Calculated properties

crystal	space group	functional	E(VB) − E(VB−1) [eV]
rhombohedral Rb2KAu3Sb2	R-3m, No. 166	r2SCAN+rVV10	0.11
BSeF	C2/m	r2SCAN+rVV10	0.35
Rb2Pd3ZrS6	Fmmm	r2SCAN	0.08
cubic LuGaF6	Fm-3m, No. 225	r2SCAN	0.00
monoclinic K3Bi2V3O12	C2/c, No. 15	r2SCAN	0.00
C9H13NO5	P-1	r2SCAN+rVV10	0.07
trigonal CsPbErBr6	P312, No. 149	r2SCAN+rVV10	0.54
monoclinic La2CdO4	C2/m, No. 12	r2SCAN	0.02
tetragonal ZnIn2SnP4	I-42m, No. 121	r2SCAN	0.00
CaIn2TiO6	R3	r2SCAN	0.00
NaHg2GaCl4	P1	r2SCAN+rVV10	1.68
monoclinic C3H16As2N2O8	C2/c, No. 15	r2SCAN+rVV10	0.00
monoclinic Na2CS3	C2/c, No. 15	r2SCAN	0.18
monoclinic NaErSi2O6	C2/c, No. 15	r2SCAN	0.10
monoclinic LiInMo2O8	C2/c, No. 15	r2SCAN	0.02
Cs4B9Se9	P-1	r2SCAN+rVV10	0.09